Computed values

Q: What does r²SCAN give for a Ga atom (bonded to 4 O; 3.42 Å from the defect) at an O vacancy holding one H (charge +1; as H on metal; the missing O was bonded to 1 In and 3 Zn; nearest metals Zn at 1.9 Å, Zn at 1.9 Å, Zn at 2.3 Å, In at 2.4 Å and Ga at 3.6 Å) in non-crystalline InGaZnO4 formed by cooling at 270 kelvin per picosecond (remark: such values missed their lab check; a learned potential made the glass; the sign means little, as η is near 1)?
A: The ⁷¹Ga quadrupole coupling constant (C_Q) is 12.0 MHz and the η_Q is 1.

Q: What does HSE06 on r2SCAN geometries give for a Ga atom (bonded to 5 O; to 4 O without the defect; 3.77 Å from the defect) at an O vacancy holding one H (charge +1; as H on metal; the missing O was bonded to 3 Ga; nearest metals Ga at 1.7 Å, Ga at 1.9 Å, Ga at 2.1 Å, Ga at 3.3 Å and Ga at 3.4 Å) in glassy Ga2O3 (remark: such values missed their lab check; a learned potential made the glass)?
A: The ⁷¹Ga quadrupole coupling constant (C_Q) is 8.1 MHz.